First-principles data

[DFT (r2SCAN)] Cu2LiS2 (P-3m1, #164): cell volume per atom = 15 Å^3/atom
[r2SCANh] SrCa15Ge16N32 (I-4): heat of formation = -0.8 eV atom⁻¹
[r2SCAN+rVV10] AlInO3(10-11) (P6_3/mmc, #194): surface energy γ = 1.7 J m⁻²
[r2SCAN0] Ba24Si7O40P (I-4m2, #119): heat of formation = -3.1 eV atom⁻¹
[DFT (r2SCAN)] Sn3Pd7Mn2(100) (I4/mmm, #139): work function Φ = 4.6 eV
[DFT (r2SCAN)] HfMgB4(10-12) (P6/mmm, #191) (remark: on (10−12), next to B and Mg): r2SCAN N2* dissociation barrier = 0.11 eV, energy of dissociatively adsorbed N2 with adjacent fragments, using the r²SCAN functional = -2.12 eV
[hybrid DFT (HSE06)] Sr2As2S5 (Pca2_1, #29): calculated minimum direct energy gap = 1.93 eV, calculated energy gap including spin-orbit interaction = 1.92 eV
[r2SCAN+rVV10] BiY5Te5 (Cm, #8): ⟨γ⟩_Wulff = 0.592 J m⁻², largest {hkl} Wulff area fraction = 61 %, flatness of the Wulff polyhedron = 1.06, elongation of the equilibrium crystal shape = 1, sphericity of the Wulff shape = 0.83, energy of formation for a particle 5 nanometres in size = -1.398 eV atom⁻¹
[r2SCAN0] Ba24Sr7PrO32 (R3m) (remark: 4f levels left out): calculated Eg = 0.0 eV
[DFT (r2SCAN)] PtLu(101) (Pnma, #62): surface energy γ = 1.4 J m⁻²
[r2SCAN+rVV10] CuGeAsS (Pmn21): magnetic moment per atom = 0.0 μ_B/atom
[RPBE] InCd2Pt(11-26) (P6_3/mmc, #194): work function Φ = 3.9 eV